1. the gas-phase reaction GaMe2Cl + HF → GaMeFCl + CH4: transition-state theory on CCSD(T)//PBE0-D3(BJ) (remark: not checked against measurements; the barrier from the reactants' complex may be much higher) log10 of the pseudo-first-order rate coefficient (s⁻¹) at 200 °C under 100 Pa of the co-reactant -2.1, log10 of the pseudo-first-order rate coefficient (s⁻¹) at 300 °C under 100 Pa of the co-reactant -1.2, log10 of the pseudo-first-order rate coefficient (s⁻¹) at 400 °C under 100 Pa of the co-reactant -0.6
2. a-GaZnO (Ga:Zn = 1:5), O atom (bonded to 1 Ga and 2 Zn; 3.06 Å from the defect) at interstitial H (charge +1; as a hydroxyl; nearest metals Zn at 2.4 Å, Zn at 2.6 Å, Zn at 2.6 Å, Zn at 3.0 Å and Ga at 3.0 Å): r2SCAN meta-GGA (remark: such values missed their lab check; a learned potential made the glass) ¹⁷O C_Q -4.46 MHz, EFG tensor asymmetry 0.70
3. thermal ALD of CoAl on Al/Co-terminated CoAl(110) from CoCp2, then Al(C2H5)3, doses: 10 Pa for 2 s then 100 Pa for 10 s, with 5 s purges: a mean-field microkinetic model on optB88-vdW//rev-vdW-DF2 (worse than guessing on published processes) (remark: this model missed its lab check; the model has no sink for the precursor's carbon, so any that stays limits growth; no growth of CoAl, with solid C favoured; that may be false, as this functional puts deposition too far uphill; not yet steady) net growth per cycle (GPC) of Al at 200 °C 0.00 atoms/nm², net growth per cycle (GPC) of Co at 200 °C 0.00 atoms/nm²
4. interstitial N in a stack of amorphous HfO2 between TiN(001) electrodes, 2.2 Å from the electrode's outer plane at interface 1, 8.6×10¹³ per cm²: DFT (PBEsol) (remark: one site in one model; the defect moves or rebonds away from this site; includes a wider rearrangement of the stack; not checked against measurements) defect formation energy at the electrode Fermi level, referenced to N2 molecules -1.13 eV
5. chlorine-on-oxygen substitutional defect in amorphous indium-gallium-zinc oxide (In:Ga:Zn molar ratio of 4:2:3), O site originally coordinated by three In atoms at 2.10, 2.11 and 2.18 Å: HSE06 (relaxed in HSE06) (remark: a learned potential made the glass; not checked against measurements; one site in one model; may include the glass's own relaxation; includes a lasting rearrangement of the glass) (1-/1+) CTL below the CBM -1.28 eV
6. one H sitting in an O vacancy of amorphous Ga-Zn oxide having Ga:Zn = 1:2, E_F at the CBM, chemical potentials referenced to ½O2 and ½H2: DD-PBE0 (remark: a learned potential made the glass; not checked against measurements) σ of the defect formation energy E^f over all sampled sites for q = +1 0.36 eV
7. F-atom loss on electron ionization of gaseous NbF5 (products: NbF4⁺ + F + 2 e⁻): r2SCAN-D4//ωB97X-D3(BJ) (remark: not checked against measurements) 0 K thermochemical limit for the reaction 13.52 eV
8. diffusion of the O vacancy along the Σ5 (210)[001] symmetric tilt grain boundary in rock-salt MgO, charge state 0: DD-PBE0 (remark: not checked against measurements; not relaxed in its magnetic state) segregation energy of the defect from the MgO lattice interior (negative = trapped at the boundary) -0.58 eV
9. a shorted capacitor of polar (Pca21) HfO2 (001) between Re(0001) electrodes, 8 cation planes thick, hcp Re strained to fit the film, abrupt single-domain model, polarization counted from cubic fluorite: RPBE on r2SCAN+rVV10 geometries (remark: the same calculation in HSE06 missed its lab check; the electrode is strained by up to 5.3%) electron Schottky barrier height with polarization pointing away from the interface 1.46 eV, φ_Bn at the interface where P points from the film into the electrode 2.46 eV, hole injection barrier at the electrode from which the polarization points away 3.18 eV, hole injection barrier at the electrode to which the polarization points 2.18 eV
10. HF-induced Ge–H bond breaking in the SiGe model cluster Ge(SiH3)(OH)2–H in water, adduct-free direct pathway, 1 M etchant, 3 added explicit waters: B3LYP-D4/C-PCM (remark: this method missed its lab check; a lower path may exist; ωB97M-V's barriers for Ge and SiGe are far above those from measured etch rates) Gibbs free energy rise ΔG (25 °C, between the two barrier-defining points of ωB97M-V) 114.0 kJ mol⁻¹
11. polar orthorhombic (Pca21) Hf0.5Zr0.5O2 with Cr on 6.25% of the cation sites and compensating vacancies on 1.56% of the O sites, stress-free, one quasi-random Hf15Zr15Cr2O63 cell, single domain, axis 1 the long one and 3 along the polarization as counted from fluorite: r2SCAN meta-GGA (remark: not checked against measurements) elastic stiffness C11 333 GPa, elastic stiffness C22 386 GPa, elastic stiffness C33 370 GPa, elastic stiffness C23 126 GPa, elastic stiffness C13 97 GPa, elastic stiffness C12 133 GPa
12. InGaZnO4 (space group P2/m, #10), Au on the Ga site, cation-ordered supercell, global-minimum configuration found per charge state: r2SCAN meta-GGA (remark: the supercell may bias an open shell's anisotropy; not checked against measurements) dE_f/dε_∥ ((001) biaxial strain, tension positive, charge state -1, E_F = E_VBM) -203 meV/%, dE_f/dε (uniaxial stress ∥ [100], tensile ε > 0, q = -1, E_F = E_VBM) -33 meV/%